Formula & Symmetry & System & Functional & Remark & Result \\
\hline
YMgAl4 & F-43m & - & MACE-MPA-0 (machine-learned potential) & without LO-TO splitting & ω$_{max}$(Γ) 352 cm^-1 \\
C$_{16}$H$_{22}$Br$_6$F$_2$Sb$_2$Sn & P-1, triclinic & - & HSE06+D3(BJ) & without LO-TO splitting & ω$_{max}$(Γ) 3242 cm^-1 \\
C$_5$H$_{10}$N$_2$S$_2$ & C2/c, monoclinic & - & r2SCAN+D3(BJ) & - & formation energy from the elements -0.09 eV atom⁻¹ \\
La1 Lu1 O6 Ru2 & R3, rhombohedral & - & SevenNet-0 (machine-learned potential) & doubtful: it relaxed to a cell whose proportions differ from the given one's by over 8% & formation energy from the elements -2.08 eV atom⁻¹ \\
Hg1 In2 O4 & Fd-3m, cubic & - & HSE & - & bulk modulus B 146 GPa \\
Ca5 Mn1 Se6 & C2/m, monoclinic & - & r²SCAN & - & formation energy from the elements -2.06 eV atom⁻¹ \\
Co4 Fe2 Ge1 Si3 & Pmm2, orthorhombic & ε = +2% along [001], all other strain components zero & GGA-PBEsol & doubtful & ΔE vs. the undeformed cell 4.527 meV/atom \\
C$_{12}$H$_{12}$S$_4$ & P2$_1$/c, monoclinic & at 8 GPa & r2SCAN+D3(BJ) & - & hole effective mass (harmonic mean over directions) 0.535 m₀ \\
InPb2 & I4/mmm & - & GGA-PBEsol & - & calculated density 10.20 g/cc; mean nearest-neighbour (NN) spacing 3.392 Å; a 3.392 Å; lattice parameter c 14.98 Å; mean distance d$_{avg}$ of the 12 nearest atoms from the Pb site 3.449 Å \\
Co1 Fe1 Ga1 V1 & F-43m, cubic & +0.8% axial strain in the [001] direction & MS1 & - & electronic density of states near the Fermi level (within about 0.2 eV) 0.493 states/eV per atom; ⟨v$_F$⟩ 2.063 10⁵ m/s; spin polarisation of the electronic states near the Fermi level 99.30 %; largest local spin magnetic moment μ$_{spin}$ 0.809 μ_B; ΔE vs. the undeformed cell 0.137 meV/atom; uniaxial stress (+ tensile, − compressive) 0.457 GPa \\
Ag2 Ga1 In2 Sn3 & C222, orthorhombic & (100) biaxial strain, ε = +2% & HSEsol & doubtful: it relaxed to a cell whose proportions differ from the given one's by over 8% & mean atomic volume 23.0 Å3/atom \\
CoNiGa2 & P4/mmm & P4/mmm order with 11% unlike pairs & rev-vdW-DF2 & - & electronic density of states near the Fermi level (within about 0.4 eV) 0.540 states/eV per atom; spin polarisation of the electronic states near the Fermi level 3.03 %; largest local spin magnetic moment μ$_{spin}$ 0.334 μ_B \\
C$_6$H$_9$FO$_4$ & P2$_1$2$_1$2$_1$, orthorhombic & - & revM06 & - & calculated lowest direct band-gap energy E$_{dir}$ 8.047 eV \\
Br7 Cu1 Rb2 & I4/mmm, tetragonal & - & r²SCAN & doubtful & hole effective mass (harmonic mean over directions) 5.239 m₀ \\
Ag3NbS3Se & R3m & - & GGA-PBEsol & - & hole effective mass (harmonic mean over directions) 0.676 m₀; G$_{VRH}$ 14.24 GPa; Young's modulus (Voigt–Reuss–Hill average) 36.72 GPa; second-order elastic constant C$_{11}$ 48.36 GPa; second-order elastic constant C$_{12}$ 18.04 GPa \\
Hf3 S2 Se6 Zr1 & P3m1, trigonal & - & r2SCAN+D3(BJ) & - & m$_e$* 0.65 m₀ \\